ThTe3 [P2_1/m, #11] by r²SCAN+D4 -> density 7.06 g/cm3, energy relative to the most stable decomposition products -28 meV atom⁻¹; vs measured: density 7.4 g/cm³ (ZrSe3 type, monoclinic, measured density, direct density measurement)
ZrO [Pm-3m, #221] by DFT (r2SCAN) -> density 6.27 g/cm3, energy relative to the most stable decomposition products 231 meV atom⁻¹, energy of cohesion 6.93 eV per atom, DOS at E_F 0.78 per eV per atom
CsCl-type LiPd [Pm-3m] by DFT (r2SCAN) -> density 7.26 g/cm3, energy of cohesion 3.23 eV per atom, DOS at E_F 0.285 per eV per atom
ScNi2B2C [I4/mmm, #139] by DFT (r2SCAN) -> density 5.43 g/cm3, energy relative to the most stable decomposition products -4 meV atom⁻¹, energy of cohesion 6.07 eV per atom, DOS at E_F 0.54 per eV per atom
La2Ni3Ge5 [Ibam] by DFT (r2SCAN) -> density 7.69 g/cm3, energy relative to the most stable decomposition products 10 meV atom⁻¹, energy of cohesion 4.81 eV per atom, DOS at E_F 0.35 per eV per atom
HgWSe2 [P6_3/mmc, #194] by r²SCAN+rVV10 -> density 10.00 g/cm3, energy relative to the most stable decomposition products 26 meV atom⁻¹, energy of cohesion 4.07 eV per atom
Sc3Ti2Ge3 [Cmcm, #63] by DFT (r2SCAN) -> density 4.86 g/cm3, energy relative to the most stable decomposition products 101 meV atom⁻¹, energy of cohesion 4.89 eV per atom, DOS at E_F 0.52 per eV per atom
Al4Sn3Ta3S20 [P1, #1] by DFT (r2SCAN) -> density 3.99 g/cm3, energy relative to the most stable decomposition products 73 meV atom⁻¹, energy of cohesion 4.43 eV per atom
NaIn7V7O28(ClO4) [P1, #1] by r²SCANh -> density 4.41 g/cm3
Ca3MoO6 [Ia-3, #206] by r²SCAN+U -> density 3.80 g/cm3, energy relative to the most stable decomposition products 70 meV atom⁻¹
Zr16Co4As17 [P-3m1, #164] by DFT (r2SCAN) -> density 6.92 g/cm3, energy relative to the most stable decomposition products 52 meV atom⁻¹, energy of cohesion 5.40 eV per atom, DOS at E_F 0.26 per eV per atom
MgAlVO4 [Imma, #74] by DFT (r2SCAN) -> density 3.92 g/cm3, energy relative to the most stable decomposition products 19 meV atom⁻¹, energy of cohesion 6.04 eV per atom